Task: estimate the r2SCAN result for PdS2 (C2/c) (temperature: 600, carriers: electrons, doping: 19).
Answer: fraction of electron scattering due to polar phonons in the pure crystal at 600 K 82 %, Fröhlich scattering rate for electrons in the pristine material at 600 K 10.2 per ps, deformation potential constant E$_{1}$ for electrons 1.8 eV and high-frequency dielectric constant ε$_{∞}$ used in the AMSET calculation 17.5